Simulation summary

compound; symmetry; system; functional; remark; weak-field ordinary Hall coefficient at 295 K with the magnetic field along the a axis [×10⁻¹⁰ m³/C]; ordinary Hall coefficient R0 in the low-field limit (T = 295 K, H ∥ c, negative for electrons) [×10⁻¹⁰ m³/C]; direction-averaged initial slope dρ_H/dB of the ordinary Hall resistivity at 295 K (negative if electron-like) [×10⁻¹⁰ m³/C]
CaCu9Cd2; No. 127; r2SCAN structure; r²SCAN + Boltzmann transport with a constant mean free path; this method missed its lab check; -0.653; -1.98; -1.09
Li2Sn5; No. 127; r2SCAN structure; LAK + Boltzmann transport with a constant relaxation time; "the same calculation in r2SCAN missed its lab check on Hall coefficients for a constant mean free path; a component's sign depends on the scattering that is assumed"; 0.410; 0.350; 0.390